GW (G0W0 from r²SCAN) run on alpha-magnesium pyrovanadate (P21/c) finished: calculated least direct gap = 5.70 eV, quasiparticle weight at valence top = 0.75, quasiparticle weight at conduction bottom = 0.74
DFT-r2SCAN run on rhombohedral Rb2TlGa3F12 (R-3m) finished: calculated least direct gap with spin-orbit coupling = 5.21 eV
r²SCAN+rVV10 run on monoclinic C12H10CuN6S2 (C2/c) finished: electron density of states mass = 16 m_e, effective density of conduction states at 300 K = 1.6e+21 per cm³, distance to the next conduction band of its spin = 1.05 eV, hole mass = 2.1 m_e, hole density of states mass = 4.3 m_e, effective density of valence states at 300 K = 2.2e+20 per cm³
DFT-r2SCAN run on tetragonal Pd6CuGa2 (P42/mnm) finished: volume = 14 Å³ per atom
r²SCAN+U run on rhombohedral CeAc3O6 (R-3) finished: distance to the next valence band of its spin = 0.21 eV
DFT-r2SCAN run on tetragonal ZrCo2Ge2 (I4/mmm) finished: resistivity times mean free path along worst axis = 20.6 ×10⁻¹⁶ Ω m²
r²SCAN+rVV10 run on orthorhombic BaAgAs2 (Cmcm) (remark: metallic, and in good metals electrons carry most of the heat) finished: bulk over shear modulus = 2.45, longitudinal sound speed = 3.79 km/s, transverse sound speed = 1.95 km/s, mean sound speed = 2.18 km/s, Debye temperature = 222 K, minimum lattice thermal conductivity = 0.50 W/(m K)
r²SCAN+rVV10 run on monoclinic Cs3Br3F (C2/m) finished: energy of formation = -1.9 eV per atom
r²SCAN+U run on orthorhombic Li2NiMn2O6 (Cmce) finished: nearest neighbours (Mn–O) = 1.88 Å, nearest neighbours (Li–O) = 1.99 Å, nearest neighbours (Ni–O) = 2.02 Å
r²SCAN+SOC run on monoclinic Ca3Ce2ZrP6 (C2/m) finished: valence spin splitting = 0.00 meV, valence spin splitting coefficient α = 0.00 eV Å, conduction spin splitting = 0.00 meV, conduction spin splitting coefficient α = 0.00 eV Å
DFT-r2SCAN run on cubic Fr2NiH6 (Fm-3m) finished: energy of formation = -0.2 eV per atom
DFT-r2SCAN run on hexagonal AcCd5 (P6/mmm) finished: colour CIELAB (L*) = 86, colour CIELAB (a*) = -3, colour CIELAB (b*) = -1, colour CIELAB (C*) = 3
DFT-r2SCAN run on orthorhombic SrAg2GeO4 (I222) finished: mean electron mass = 0.33 electron masses
r²SCAN+rVV10 run on monoclinic NaCaBrCl2 (P21/m) finished: electrons per atom (filled shells, Br 4p) = 5.7, band centre from the valence band top (filled shells, Br 4p) = -0.99 eV, electrons per atom (filled shells, Cl 3p) = 5.8, band centre from the valence band top (filled shells, Cl 3p) = -1.37 eV
DFT-r2SCAN run on orthorhombic Sr2Pt3Zn4 (Cmce) finished: volume = 19 Å³ per atom
r²SCAN+rVV10 run on rhombohedral Ba2Ni2Ir (R-3m) finished: interband ε2 (3 eV) = 9.8, interband ε2 (5 eV) = 4.2
r²SCAN+U run on triclinic Ti3O5F (P-1) finished: elastic constant (C24) = -45.7 GPa, elastic constant (C25) = -24.8 GPa, elastic constant (C26) = -58.6 GPa, elastic constant (C34) = -22.7 GPa, elastic constant (C35) = -29.8 GPa, elastic constant (C36) = 14.1 GPa
r²SCAN+rVV10 run on monoclinic Cs2Li2SrBr6 (C2/m) finished: energy of formation = -2.0 eV per atom
r²SCAN+rVV10 run on tetragonal BaZrSe2S (P4/mmm) finished: field gradient Vzz (Ba) = -0.48 ×10²¹ V/m², field gradient's asymmetry (Ba) = 0.00, quadrupole coupling size (Ba) = 2.72 MHz, highest NQR line (Ba) = 1.36 MHz, field gradient Vzz (Zr) = -5.92 ×10²¹ V/m², field gradient's asymmetry (Zr) = 0.00
DFT-r2SCAN run on hexagonal CaMn2Ga9 (P6/mmm) finished: reflectance (450 nm) = 62 %, reflectance (550 nm) = 56 %, reflectance (633 nm) = 60 %, reflectance (650 nm) = 59 %
r²SCAN+U+rVV10 shifted to the HSE06 gap run on Mn3PtO8 (R-3m) finished: refractive index at 589 nm (across c) = 2.93, refractive index at 589 nm (along c) = 2.27
r²SCAN+SOC run on CsRb2SrBr5 (Immm) finished: valence spin splitting = 0.00 meV, valence spin splitting coefficient α = 0.00 eV Å, conduction spin splitting = 0.00 meV, conduction spin splitting coefficient α = 0.00 eV Å
DFT-r2SCAN run on monoclinic Mg3Pt4Si2 (C2/m) finished: absorption of a small sphere in water (400 to 700 nm) = 20 μm²/μm³, absorption of a small sphere in water (700 to 1350 nm) = 4.2 μm²/μm³
DFT-r2SCAN run on tetragonal Ca2RuRh3Si4 (P-4m2) finished: quadrupole coupling size (Ru) = 48.5 MHz, highest NQR line (Ru) = 14.6 MHz